Computed values

GeSi3 (P-4m2, No. 115), S_Ge, atomically ordered alloy
functional: DD-RSH-CAM
remark: a less sure level; may be too deep; a charge may not be stable; this method missed its lab check
transition level above valence band (+1/0): 0.54 eV
transition level below conduction band (+1/0): 0.35 eV

vapor-phase ligand metathesis of BCl3 with SiH2Cl2 giving BHCl2 and SiHCl3
functional: CCSD(T)//ωB97X-D3(BJ)
remark: not checked against measurements
activation enthalpy at 298 K (from separated reactants, singlet path): 99.3 kJ/mol